DFT results

PET-OMat-S (machine-learned potential) gives Zr replacing Sc in InRu3Sc4 in P4/mmm, tetragonal (substitution level 1/16) a substitution energy E_sub of -0.08 eV.